Computed values

A Si atom (bonded to 4 O at 1.60 to 1.65 Å; 3.4 Å from the defect's centre; 2.3 Å into the amorphous SiO2 from the interface) at interstitial H (charge +1; 2.0 Å into the amorphous SiO2 from the interface) in a stack of amorphous SiO2 with an amorphous Hf0.5Zr0.5O2 overlayer was studied in PBEsol ΔSCF on HSE06 geometries (remark: atoms' shifts narrowly missed their lab check; one small model of the interface; the frozen core made Si's shifts 12% too large in test molecules), where its final-state (screening) part of the Si 2p shift (relative to the mean line inside the amorphous SiO2 without the defect) equals -0.24 eV.
La/Sc co-doped BaTiO3 perovskite (2 La replacing Ba and 2 Sc replacing Ti per 8 f.u.) (one SQS configuration, stress-free cell, SG Cm, axes ordered a ≤ b ≤ c (pseudocubic), single domain, 0 K, fixed strain) was studied in r²SCAN+rVV10 with PBEsol's Born charges and ε∞ (remark: this method missed its lab check; the cell is polar, so this may be a frozen ferroelectric's response), where its lowest principal static permittivity equals 35.7, its middle principal static permittivity equals 56.9 and its highest principal static permittivity equals 70.4.
Within DFT-r2SCAN, C on O's site near the interface of amorphous Al2O3 on β-Ga2O3(-201) (interface 1, 0.8 Å deep in β-Ga2O3) (remark: one site in one model; the defect moves or rebonds away from this site; includes a wider rearrangement of the stack; the same calculation in HSE06 missed its lab check) is found to have a transition level above valence band of β-Ga2O3 (+6/+4) of 1.10 eV.
Within DD-RSH-CAM, Li substituting for Al in cubic Ga3AlP4 (P-43m, no. 215) (chemically ordered alloy) (remark: a further charge may be stable) is found to have a lowest stable charge of -2 e.
Within PBEsol on HSE06 geometries, interstitial H next to interstitial H in α-quartz GeO2 (P3121) (charge +1, spin 1/2, about C1 symmetry) (remark: this charge is never the stable one) is found to have a net spin on all the Ge atoms of 0.46 electrons, a net spin on all the H atoms of 0.02 electrons and a net spin on all the O atoms of 0.52 electrons.
Within r²SCAN+rVV10, the etch step CF4(g) → CF3 (on 1 O and 1 Sr) + F (on 4 Sr and 1 Ti), with the surface's Ti-O, Sr-O and Sr-O parted (CF4 breaking its C-F bond) on bare tetragonal SrTiO3(001), SrO-ended (1.21 nm² cell) (remark: not checked against measurements) is found to have an adsorption energy before reaction (negative if bound) of -0.30 eV and a reaction energy (from the separated reactants to the product) of -3.35 eV.
Within DFT-PBEsol, Ruddlesden-Popper-type Sr4Ti3O10 with calcium substituting for 2 of the strontium atoms in 2 formula units (lowest arrangement found, stress-free, space group Pc, the ideal Ruddlesden-Popper cell's axes a ≤ b, single domain at 0 K and fixed strain) (remark: the same calculation in r2SCAN+rVV10 missed its lab check; the Ruddlesden-Popper cell can't hold tilts that may lower it; the cell is polar, so this may be a frozen ferroelectric's response) is found to have a lowest principal static permittivity of 39.3, a middle principal static permittivity of 170 and a highest principal static permittivity of 229.
Within DFT-r2SCAN, an O atom (bonded to 3 In; 3.58 Å from the defect) at an O vacancy with one H 3.7 Å away (charge -1; as H on metal; the missing O was bonded to 1 In, 1 Ga and 1 Zn; the metals nearest to the vacant site are In at 2.2 Å, In at 2.6 Å, Ga at 3.3 Å, Zn at 3.6 Å and Ga at 3.8 Å) in amorphous In-Ga-Zn oxide (In:Ga:Zn = 2:1:1) (remark: such values missed their lab check; a learned potential made the glass; it may ionize in a larger cell; metals trap two of the electrons, and in HSE06 such forms are almost never as stable as charge +1; includes a lasting rearrangement of the glass) is found to have a quadrupole coupling C_Q of ¹⁷O of 5.93 MHz and a field-gradient asymmetry η of 0.03.
Within optB86b-vdW on r²SCAN geometries, W impurity in hexagonal Pd2Si (P-62m, no. 189) (chemical-potential range limited by precipitation of the pure elements or by vacancies forming spontaneously, without other compounds as competing phases) (remark: the same calculation in r2SCAN missed its lab check) is found to have an equilibrium activation energy of diffusion by Pd vacancies, from its most stable site (Pd-rich) of 3.85 eV and an equilibrium activation energy of diffusion by Pd vacancies, from its most stable site (Si-rich) of 1.95 eV.
a single Sr interstitial in amorphous sp² BN (q = +2, cell-to-cell mean) was studied in PBEsol on r²SCAN geometries (remark: not checked against measurements; the glass is a bond-switching model; the glass settles at the lowest site, which raises the barrier), where its barrier to migrate 10 Å from its lowest site equals 2.64 eV.
the gas-phase dissociation NbCl4(OtBu) → NbCl4 + OtBu was studied in PBE0-D3(BJ)//ωB97X-D3(BJ) (remark: not checked against measurements), where its bond dissociation energy at 0 K equals 3.34 eV.
Sn on Ga's site at the As core of the 30° Shockley partial in GaAs (F-43m) (Burgers vector 1/6⟨112⟩, line along ⟨110⟩, glide plane (111), core structure: glide set, with its core atoms paired along the line, one defect per 16.0 Å of line) was studied in HSE06 on r²SCAN geometries (remark: not checked against measurements), where its most stable charge state (at the core, Fermi level at mid-gap) equals -1 e and its most stable charge state (in the bulk, Fermi level at mid-gap) equals 1 e.